Computed values

r2SCAN+rVV10 gives initially bare amorphous Al2O3, after adsorbing 14.4 HCl per nm² (1.11 nm² cell) (remark: a rebuilt layer, which a real surface needn't reach; from a provisional projection; one patch of a glass that a learned potential made) an initial-state average ICOHP of the back bonds to Al left unbroken, for surface O that gains 1 added H neighbours of -6.19 eV and a mean ICOHP of the intact O–Al back bonds after modification, for surface O bonded to 1 added H of -5.47 eV.